Calculated properties

With r2SCAN, we obtain for PdAu2Bi3 in R-3m an average volume per atom of 24.7 Å^3/atom. Calculations on WO2 in P42/mnm with r2SCAN+U yield a formation energy from the elements of -1.99 eV atom⁻¹. Experiment gives WO2 (P21/c) a formation enthalpy of -589.5 kJ/mol (298.15 K).